First-principles data

## gas-phase reaction GaMe2(SiH3) → GaMe2 + SiH3
PBE0-D3(BJ) results
Ga-Si distance to the leaving ligand in the reactant: 2.411 Å
total Wiberg-Mayer bond order to the leaving ligand: 0.94
relaxed force constant of the bond that breaks: 131 N/m
Bader charge on the leaving ligand in the reactant: -0.18 e
electronic dissociation energy to unrelaxed fragments: 293 kJ/mol